Calculated properties

According to r2SCAN, Ca2Ni3RhGa4 (P-4m2) has an interband ε2 (3 eV) of 8.2 and an interband ε2 (5 eV) of 5.0.
According to r2SCAN, hexagonal Zr$_{4}$ZnGeC$_{2}$ (P$\bar{6}$m2) has a wavelength (dip in reflectance) of 420 nm and a reflectance (dip in reflectance) of 39 %.
According to r2SCAN, orthorhombic Sc$_{6}$CoRh$_{5}$ (Cmmm) has a states at the Fermi level per eV per atom of its element (Sc 3d) of 0.21, a states at the Fermi level per eV per atom of its element (Co 3d) of 0.14 and a states at the Fermi level per eV per atom of its element (Rh 4d) of 0.16.
At the r2SCAN+U level, monoclinic MnPuF$_{6}$·3H$_{2}$O (Cc) shows a field gradient Vzz (Mn) of 2.82 ×10²¹ V/m², a field gradient's asymmetry (Mn) of 0.17, a quadrupole coupling size (Mn) of 22.5 MHz and a highest NQR line (Mn) of 6.70 MHz.
According to r2SCAN+rVV10, rhombohedral Rb$_{2}$CdSnBr$_{6}$ (R$\bar{3}$) has an electron density of states mass of 0.71 m_e, an effective density of conduction states at 300 K of 1.5e+19 per cm³, a distance to the next conduction band of 1.92 eV, a hole mass of 0.75 m_e, a hole density of states mass of 2.4 m_e and an effective density of valence states at 300 K of 9.5e+19 per cm³.
At the r2SCAN shifted to the HSE06 gap level, cubic Cu$_{6}$IrO$_{8}$Br (Fm$\bar{3}$m) shows a direct absorption at 589 nm of 0.00 per μm and an efficiency of an ideal solar cell 0.5 μm thick by direct absorption of 12.8 %.
According to HSE06, tetragonal CaAgF$_{4}$ (I4/mcm) has a calculated band gap of 3.20 eV.
According to r2SCAN, GaSnO2 (R-3m) has an electrons per atom (filled shells, Sn 5p) of 1.9, a band centre from the Fermi level (filled shells, Sn 5p) of -4.73 eV, an electrons per atom (filled shells, O 2p) of 4.9 and a band centre from the Fermi level (filled shells, O 2p) of -4.93 eV.
At the r2SCAN level, orthorhombic La$_{2}$Ga (Pnma) shows a calculated band gap of 0.00 eV.
At the r2SCAN level, conichalcite calcium copper arsenate hydroxide shows a distance to the next valence band of its spin of 0.03 eV.
According to r2SCAN, Cu2ZnSiSe3S (Cm) has an elastic constant (C44) of 44.2 GPa, an elastic constant (C55) of 45.9 GPa, an elastic constant (C66) of 21.0 GPa, an elastic constant (C15) of -0.5 GPa, an elastic constant (C25) of -0.4 GPa and an elastic constant (C35) of -0.7 GPa.
At the r2SCAN level, monoclinic Pd$_{8}$Ga$_{2}$Te (C2/m) shows a bulk modulus of 134 GPa.
According to r2SCAN, BaBe2AsP (I4mm) has a formation energy of -0.81 eV per atom.
At the r2SCAN level, Y2ZrGa9 (P4/mmm) shows an electrons per atom (filled shells, Ga 4p) of 1.9 and a band centre from the Fermi level (filled shells, Ga 4p) of -3.53 eV.
According to r2SCAN, Sr2Cu3AgGa4 (P-4m2) has an absorption of a small sphere in water (400 to 700 nm) of 31 μm²/μm³ and an absorption of a small sphere in water (700 to 1350 nm) of 3.8 μm²/μm³.
At the HSE06 level, cubic Li$_{6}$GeO$_{4}$Br$_{2}$ (F$\bar{4}$3m) shows a calculated band gap of 5.79 eV.
According to r2SCAN, hexagonal SrRh$_{2}$Sn (P6$_{3}$/mmc) has an absorption of a small sphere in water (400 to 700 nm) of 19 μm²/μm³ and an absorption of a small sphere in water (700 to 1350 nm) of 6.4 μm²/μm³.
At the r2SCAN+rVV10 level, monoclinic Ag$_{2}$OsCl$_{4}$F$_{2}$ (C2/m) shows a hole density of states mass of 8.3 m_e, an effective density of valence states at 300 K of 6e+20 per cm³ and a distance to the next valence band of its spin of 0.11 eV.
According to r2SCAN, Cs2Cd3ScF12 (R-3m) has a mean Bader charge (Cs) of 0.95 e, a mean Bader charge (Cd) of 1.58 e, a mean Bader charge (Sc) of 2.25 e and a mean Bader charge (F) of -0.74 e.
According to r2SCAN+rVV10 shifted to the HSE06 gap, monoclinic Tl$_{5}$SbSe$_{4}$ (C2/m) has a calculated onset above band gap of 0.16 eV, an onset of direct absorption at 10 per μm of 1.56 eV, a direct absorption at 589 nm of 33 per μm and an efficiency of an ideal solar cell 0.5 μm thick by direct absorption of 10.8 %.
At the HSE06 level, cubic perovskite potassium calcium chloride shows a calculated band gap of 6.14 eV.
At the r2SCAN+rVV10 level, Cs3InSe3 (C2/m) shows a mean electron effective mass of 0.32 electron masses.
At the r2SCAN+rVV10 level, Na3BiNp2Se6 (C2/m) shows a hole mass (along a) of 4.0 m_e.
At the r2SCAN level, rhombohedral LaPd$_{4}$CuSb$_{2}$ (R$\bar{3}$m) shows an interband ε2 (0.5 eV) of 63, an interband ε2 (0.75 eV) of 52, an interband ε2 (1 eV) of 31, an interband ε2 (1.25 eV) of 18, an interband ε2 (1.5 eV) of 16 and an interband ε2 (2 eV) of 12.